DFT results

the third transition state in the aqueous oxidation of the Ge-S bond of GeH2(OH)-SGeH3 (a cluster model of GeS2) by Br2, 3 further explicit waters, etchant at 1 mol/L, multistep oxidation; at this point: H transfer; ωB97M-V/SMD//B3LYP-D4; IAO partial charge of the central Ge 1.18 e; leaving-sulfur IAO charge -0.27 e
second intermediate in the aqueous cleavage of the Ge-H bond of Ge(GeH3)2F-H (a cluster model of germanium) by OH⁻, 3 further explicit waters, etchant at 1 mol/L, associative path; at this point: with the bond broken and a new group on the center; ωB97M-V/SMD//B3LYP-D4; IAO partial charge of the central Ge 0.94 e; leaving-hydrogen IAO charge -0.54 e; WBI of the newly formed Ge–O bond 0.81
reaction intermediate for Ge–Si bond cleavage by OH⁻ in the SiGe cluster model GeH3-SiH3 in aqueous solution, 3 further explicit waters, etchant at 1 mol/L, direct path with no adduct; at this point: with the bond broken and a new group on the center; ωB97M-V/SMD//B3LYP-D4; IAO partial charge of the central Ge 0.81 e; leaving-silicon IAO charge -0.28 e; WBI of the newly formed Ge–O bond 0.73
third transition state in the aqueous cleavage of the Ge-Ge bond of Ge(GeH3)(OH)2-GeH3 (a cluster model of germanium) by OH⁻ with N(CH3)4⁺, 3 further explicit waters, etchant at 1 mol/L, its parts already together, associative path; at this point: H transfer; ωB97M-V/SMD//B3LYP-D4; IAO partial charge of the central Ge 1.31 e; leaving-germanium IAO charge -0.07 e
third intermediate in the aqueous oxidation of the Ge-Si bond of Ge(OH)2F-SiH3 (a cluster model of SiGe) by H2O2, 3 further explicit waters, etchant at 1 mol/L, multistep oxidation; at this point: with the bond broken and nothing in its place; ωB97M-V/SMD//B3LYP-D4; IAO partial charge of the central Ge 0.94 e; leaving-silicon IAO charge 1.04 e
fifth transition state in the aqueous oxidation of the Ge-Si bond of GeH(OH)2-SiH3 (a cluster model of SiGe) by H2O2, 3 further explicit waters, etchant at 1 mol/L, multistep oxidation; at this point: Ge-O forms, O-O breaks and 3 H transfers; ωB97M-V/SMD//B3LYP-D4; IAO partial charge of the central Ge 0.57 e; leaving-silicon IAO charge 1.02 e; Wiberg bond order (WBO) of the forming germanium–oxygen bond 0.23
the third transition state in the aqueous cleavage of the Ge-Si bond of Ge(SiH3)(OH)2-SiH3 (a cluster model of SiGe) by OH⁻, 3 further explicit waters, etchant at 1 mol/L, associative path; at this point: H transfer; ωB97M-V/SMD//B3LYP-D4; IAO partial charge of the central Ge 1.29 e; leaving-silicon IAO charge -0.01 e
second intermediate in the aqueous cleavage of the Ge-Si bond of Ge(SiH3)(OH)2-SiH3 (a cluster model of SiGe) by water, 3 further explicit waters, in pure water, associative path; at this point: with the bond broken and a new group on the center; ωB97M-V/SMD//B3LYP-D4; IAO partial charge of the central Ge 1.31 e; leaving-silicon IAO charge -0.27 e